At the RPBE//r2SCAN+rVV10 level, an inhibitor layer of bis(dimethylamino)dimethylsilane (bound by SiMe2(NMe2)2 → SiC4H12N* + C2H6N*) on pristine W(110) (lateral cell area: 1.48 nm²) (remark: r2SCAN+rVV10 missed its lab check on layers' densities and losses) shows a maximum coverage before sites run out or added molecules gain over 1.4 eV less than the first of 1.3 molecules per nm².

According to ωB97M-V//r2SCAN+rVV10, an inhibitor layer of butyltrihydroxysilane (bound by Si(nBu)(OH)3 → SiC4H11O3* + H*, opening a bond of the surface) on methylated amorphous SiO2 (a model of SiOCH), with 2.8 Si-CH3 and 1.4 OH per nm² (1.45 nm² cell) (remark: r2SCAN+rVV10 missed its lab check on layers' densities and losses; one patch of a glass that a learned potential made; the slab may have a lower form) has a maximum coverage before sites run out or added molecules gain over 0.5 eV less than the first of 2.8 molecules per nm².

At the HSE06-D3(BJ)//r2SCAN+rVV10 level, an inhibitor layer of aniline (bound by aniline + NH2* → C6H6N* + NH3) on aminated monoclinic HfO2(001) surface with 3.8 NH2 and 3.8 OH groups per nm² (all in bridging sites) (lateral cell area: 1.06 nm²) (remark: r2SCAN+rVV10 missed its lab check on layers' densities and losses; the slab has a lower form) shows a maximum coverage before sites run out or added molecules gain over 0.5 eV less than the first of 3.8 molecules per nm².

At the optB88-vdW//r2SCAN+rVV10 level, an inhibitor layer of methanethiol (bound by MeSH + OH* → CH3S* + H2O) on amorphous Al2O3 surface bearing 7.2 OH groups per nm² (lateral cell area: 1.11 nm²) (remark: r2SCAN+rVV10 missed its lab check on layers' densities and losses; one patch of a glass that a learned potential made; the full layer is unfavourable at 200 °C and 100 Pa; the slab has a lower form) shows a maximum coverage before sites run out or added molecules gain over 0.5 eV less than the first of 5.4 molecules per nm².